Computed values

[SevenNet-l3i5 (machine-learned potential)] orthorhombic In₅AlP₆ (space group Pmm2, No. 25), neutral antisite aluminum on the indium sublattice (AlIn) (site 3 of 3), vs. pure elements, 24 atoms/cell: formation energy = -0.71 eV
[PBEsol] monoclinic Sr₃Au₂Rh₂Ge₄ (space group C2/m, No. 12), iridium dopant on a rhodium site (IrRh), on 1 of 6 sublattice sites: density of states within about 0.4 eV of the Fermi level = 0.443 states/eV per atom